Calculated properties

[Sr(C2H7O7P2)(H2O)7]+ in water, capped square antiprismatic, singlet, ligand bound by 2 phosphoryl O, protonated at alcohol O and phosphoryl O ×3; ligand, in any protonation state: 1-hydroxyethane-1,1-diphosphonate
functional: ωB97M-V/SMD//B3LYP-D4 with no outer waters
intrinsic atomic orbital partial charge on strontium: 1.77 e
IAO charge on the 1-hydroxyethane-1,1-diphosphonate ligand: -0.80 e
IAO charge per coordinated H2O (avg.): 0.00 e
max q_IAO(H): 0.448 e